Calculated properties

1. Y₂Te₃ [No. 70]: SOGGA11 average volume per atom 36.7 Å³ per atom